DFT results

* Ba2LuAsO6 [Fm-3m]: DFT-PBEsol total (electronic + ionic) dielectric constant 21